Computed values

r2SCAN meta-GGA run on Sc3Te4 (C2/m) finished: min. internuclear distance = 2.896 Å